DFT results

1. Mg2ZnSe2S (010) surface (Cmc21): r²SCAN surface energy 0.49 J/m2
2. Cu2CdSiSe3S (111) surface (Cm): r²SCAN+rVV10 surface energy 0.60 J/m2
3. ordered Sn0.5Si0.5S2 (100) surface (I-4): r²SCAN surface energy 0.47 J/m2
4. MgCdZn2Te4 (I-4), (110) surface: r²SCAN+rVV10 surface energy 0.43 J/m2
5. Ni3B (011) surface (Pnma), no spin: r²SCAN surface energy 2.49 J/m2
6. YGaN2 (010) surface (Pna21): r²SCAN surface energy 1.34 J/m2
7. FeSbTe (001) surface (P21/c): r²SCAN surface energy 0.52 J/m2
8. Ti5Si4 (021) surface (Pnma): r²SCAN surface energy 2.11 J/m2